Simulation summary

r2SCAN+SOC gives ScCoAs in Pnma, orthorhombic a MAE density of 0.058 MJ/m³, an E<sub>MCA</sub> of 0.016 meV per magnetic atom, a magnetocrystalline anisotropy field μ₀H_A of 0.59 T, a magnetic hardness parameter √(K/(μ₀M_s²)) of 1.10 and a theoretical maximum energy product of 12 kJ/m³.

r2SCAN+SOC predicts that Sc2Co3Al in R-3m has a MAE density of 0.12 MJ/m³ and an E<sub>MCA</sub> of 0.022 meV per magnetic atom.

r2SCAN+SOC predicts that Co<sub>5</sub>Ga<sub>4</sub>Ge in P4/mmm, tetragonal has a MAE density of 0.054 MJ/m³ and an E<sub>MCA</sub> of 0.0079 meV per magnetic atom.

r2SCAN+SOC predicts that La<sub>2</sub>HfFe<sub>9</sub> in R-3m, rhombohedral has a MAE density of -0.27 MJ/m³ and an E<sub>MCA</sub> of -0.035 meV per magnetic atom.

r2SCAN+SOC gives Ni<sub>2</sub>PdPt in P4/mmm, tetragonal a MAE density of -5.17 MJ/m³ and an E<sub>MCA</sub> of -0.84 meV per magnetic atom.

r2SCAN+SOC gives TiFe<sub>4</sub>Ga<sub>3</sub> in Pmmm, orthorhombic a MAE density of 0.30 MJ/m³, an E<sub>MCA</sub> of 0.050 meV per magnetic atom, a magnetocrystalline anisotropy field μ₀H_A of 0.77 T, a magnetic hardness parameter √(K/(μ₀M_s²)) of 0.62 and a theoretical maximum energy product of 194 kJ/m³.

r2SCAN+SOC gives La<sub>2</sub>FeRuSi<sub>2</sub> in P-4m2, tetragonal a MAE density of -0.30 MJ/m³ and an E<sub>MCA</sub> of -0.23 meV per magnetic atom.

r2SCAN+SOC gives MnCr2S4 in C2/m a MAE density of 0.069 MJ/m³ and an E<sub>MCA</sub> of 0.017 meV per magnetic atom.

r2SCAN+SOC gives monoclinic iron(III) niobate in P2/c, monoclinic a MAE density of 0.13 MJ/m³ and an E<sub>MCA</sub> of 0.052 meV per magnetic atom.

r2SCAN+SOC predicts that Cu<sub>2</sub>MnTi<sub>3</sub>Se<sub>8</sub> in R-3m, rhombohedral has a MAE density of -0.20 MJ/m³ and an E<sub>MCA</sub> of -0.37 meV per magnetic atom.

r2SCAN+SOC predicts that Ca<sub>2</sub>MnNi<sub>4</sub>As<sub>3</sub> in P-4m2, tetragonal has a MAE density of 0.055 MJ/m³ and an E<sub>MCA</sub> of 0.055 meV per magnetic atom.

r2SCAN+SOC predicts that V2Pd9Bi in P4/mmm has a MAE density of 2.57 MJ/m³ and an E<sub>MCA</sub> of 1.5 meV per magnetic atom.

r2SCAN+SOC gives Co<sub>2</sub>Ni<sub>5</sub>Rh<sub>5</sub> in C2/m, monoclinic a MAE density of 1.12 MJ/m³, an E<sub>MCA</sub> of 0.15 meV per magnetic atom, a magnetocrystalline anisotropy field μ₀H_A of 2.8 T, a magnetic hardness parameter √(K/(μ₀M_s²)) of 1.17 and a theoretical maximum energy product of 202 kJ/m³.

r2SCAN+SOC predicts that Fe<sub>4</sub>(PO<sub>4</sub>)<sub>3</sub>(OH)<sub>3</sub> in C2/c, monoclinic has a MAE density of 0.011 MJ/m³ and an E<sub>MCA</sub> of 0.0044 meV per magnetic atom.

r2SCAN+SOC gives MnRh<sub>6</sub>Ga in P4/mmm, tetragonal a MAE density of -0.51 MJ/m³ and an E<sub>MCA</sub> of -0.35 meV per magnetic atom.

r2SCAN+SOC gives V<sub>12</sub>CrAl<sub>3</sub> in Pmmm, orthorhombic a MAE density of 0.011 MJ/m³, an E<sub>MCA</sub> of 0.0050 meV per magnetic atom, a magnetocrystalline anisotropy field μ₀H_A of 0.13 T, a magnetic hardness parameter √(K/(μ₀M_s²)) of 0.53 and a theoretical maximum energy product of 10 kJ/m³.

r2SCAN+SOC predicts that HfCo<sub>6</sub>Si<sub>4</sub> in P-6m2, hexagonal has a MAE density of -0.094 MJ/m³ and an E<sub>MCA</sub> of -0.025 meV per magnetic atom.

r2SCAN+SOC predicts that RbTlMnBr6 in P-31c has a MAE density of -0.14 MJ/m³ and an E<sub>MCA</sub> of -0.28 meV per magnetic atom.

r2SCAN+SOC gives ScVPd14 in P4/mmm a MAE density of -0.025 MJ/m³ and an E<sub>MCA</sub> of -0.038 meV per magnetic atom.

r2SCAN+SOC gives TiCr<sub>3</sub>Ga<sub>2</sub>C<sub>2</sub> in P3m1, trigonal a MAE density of -0.079 MJ/m³ and an E<sub>MCA</sub> of -0.016 meV per magnetic atom.

r2SCAN+SOC gives tellurohauchecornite (BiNi<sub>9</sub>TeS<sub>8</sub>) a MAE density of -0.43 MJ/m³ and an E<sub>MCA</sub> of -0.097 meV per magnetic atom.

r2SCAN+SOC gives FePt<sub>4</sub>Au in P4/mmm, tetragonal a MAE density of 3.88 MJ/m³, an E<sub>MCA</sub> of 2.2 meV per magnetic atom, a magnetocrystalline anisotropy field μ₀H_A of 18 T, a magnetic hardness parameter √(K/(μ₀M_s²)) of 4.16 and a theoretical maximum energy product of 56 kJ/m³.

r2SCAN+SOC gives VRh5Pt6 in Immm a MAE density of 0.15 MJ/m³ and an E<sub>MCA</sub> of 0.16 meV per magnetic atom.

r2SCAN+SOC gives La2CrC2 in P42/mnm a MAE density of 0.41 MJ/m³ and an E<sub>MCA</sub> of 0.22 meV per magnetic atom.